crystal & system & method & remark & infrared intensity per cell for polarization perpendicular to the surface [km/mol] \\
\hline
α-cristobalite SiO$_2$(101) surface with 4.9 single silanol groups per nm² & band of the Si-O stretch of OH bonded to Si (mixed with the motion of the slab's own bonds; bend of OH bonded to Si; 5 modes per cell) at the reacting site before the step Ta-O-H* + HfCl4 → Ta-O-HfCl3* + HCl (earlier: TaCl5 binds at O-H and loses Cl as HCl, then H2O replaces the grafted group's Cl with OH, releasing HCl (four times)), supercell cross-section 1.6 nm² & rev-vdW-DF2 & not checked against measurements & 250 \\